DFT results

C3H5N9 in P-1; r²SCAN+rVV10; effective mass of holes in the [110] direction 2.8 m₀; hole mass mh at 9 degrees from [1−10] 12 m₀
La2RhSn4 in Amm2, #38; DFT (r2SCAN); ratio of absorption cross-section to particle volume for a small sphere suspended in water at wavelengths of 400 to 700 nm 15 μm²/μm³; ratio of absorption cross-section to particle volume for a small sphere suspended in water at wavelengths of 700 to 1350 nm 6.4 μm²/μm³